Bi2Pd (space group Pa-3), Sn substituting for Bi, 1 in 16; r²SCAN; DOS near E$_F$ (about ±0.4 eV) 0.460 states/eV per atom
TiCo2Se3 (space group P21/m), sheet, 1 layer; GAM (remark: doubtful: it includes the strain energy of another functional's geometry); formation energy per atom -0.27 eV/atom
orthorhombic Zn$_2$InPN$_4$ (space group Pmn2$_1$, #31), Cd$_{In}$ center, 1 in every 4 substituted; GGA-PBEsol; calculated largest spacing between adjacent energy levels near the Fermi level 1.564 eV; calculated energy gap between occupied and unoccupied states 0.000 eV
tetragonal Zr$_4$PtSi (space group P4/mcc, #124), neutral Pt$_{i}$ center, 24-atom simulation cell; r2SCAN+rVV10+SOC; DOS near E$_F$ (about ±0.4 eV) 0.826 states/eV per atom